Simulation summary

0.9 µm of Ga2AsP, doped to 1e15 cm⁻³; band-to-band tunnelling in the simulated diode, from HSE06-matched PBE bands (remark: an upper limit); common logarithm of the tunnelling current at the onset of breakdown -20 A/cm²
2H-C drift layer with a thickness of 10 µm and a doping concentration of 1×10¹⁶ cm⁻³; Band-to-band tunnelling model with HSE06 gap and PBE momentum matrix elements (remark: an upper limit); common logarithm of the tunnelling current at the onset of breakdown -20 A/cm²
10 µm thick 3C-BN layer doped at 2 × 10¹⁵ cm⁻³; Quantum ESPRESSO (PBE) (remark: an upper limit); common logarithm of the tunnelling current at the onset of breakdown -20 A/cm²
ZB-BN of thickness 6 µm with 1 × 10¹⁶ dopants per cm³; VASP (mBJ) (remark: an upper limit); common logarithm of the tunnelling current at the onset of breakdown -20 A/cm²
0.5 µm of Ga4AsP3, doped to 1e15 cm⁻³; band-to-band tunnelling in the simulated diode, from HSE06-matched PBE bands (remark: an upper limit); common logarithm of the tunnelling current at the onset of breakdown -20 A/cm²
20 µm of 3C-AlN, doped to 2e15 cm⁻³; VASP (mBJ) (remark: an upper limit); common logarithm of the tunnelling current at the onset of breakdown -20 A/cm²
AlAs (0.8 µm, 1e15 cm⁻³ doping); VASP (PBE) (remark: an upper limit); common logarithm of the tunnelling current at the onset of breakdown -20 A/cm²
0.6 µm of GaAs, doped to 1e15 cm⁻³; VASP (mBJ) (remark: an upper limit); common logarithm of the tunnelling current at the onset of breakdown -20 A/cm²
(GeSi)(Si) (1.6 µm, 2e15 cm⁻³ doping); VASP (mBJ) (remark: an upper limit); common logarithm of the tunnelling current at the onset of breakdown -20 A/cm²
Al3GaAs3P (1.05 µm, 1e15 cm⁻³ doping); VASP (mBJ) (remark: an upper limit); common logarithm of the tunnelling current at the onset of breakdown -20 A/cm²
GeSi (1.5 µm, 1e15 cm⁻³ doping); VASP (PBE) (remark: an upper limit); common logarithm of the tunnelling current at the onset of breakdown -20 A/cm²